Computed values

Task: estimate the rev-vdW-DF2 result for Ta_Co in CoSi2(110) (Co/Si-terminated, site depth 1.9 Å) (Ta does not stay on-site when relaxed) (remark: metastable, as the impurity lies lower away from the site).
Answer: Ta height above the topmost atoms of the clean surface -0.89 angstrom, off-centre displacement of the tantalum atom 1.04 angstrom, closest tantalum–silicon contact distance 2.61 angstrom, q_Bader(Ta) 0.85 e and maximal displacement magnitude among host atoms 1.11 angstrom

Q: What does rev-vdW-DF2 give for Ta in place of one Si atom 0.4 Å below the Si-terminated ZrSi2(021) surface (axes c < a < b, Ta relaxes off the site) (remark: metastable, as a structure with a displaced host atom lies lower)?
A: The Ta height above the topmost atoms of the clean surface is -0.03 angstrom, the off-centre displacement of the tantalum atom is 0.86 angstrom, the closest tantalum–silicon contact distance is 2.47 angstrom, the closest tantalum–zirconium contact distance is 2.74 angstrom, the q_Bader(Ta) is 0.20 e and the maximal displacement magnitude among host atoms is 0.39 angstrom.

Task: estimate the rev-vdW-DF2 result for Ta in place of one Mo atom in the top plane of the Mo(111) surface.
Answer: Ta height above the topmost atoms of the clean surface 0.08 angstrom, off-centre displacement of the tantalum atom 0.08 angstrom, closest tantalum–molybdenum contact distance 2.55 angstrom, q_Bader(Ta) 0.30 e and maximal displacement magnitude among host atoms 0.02 angstrom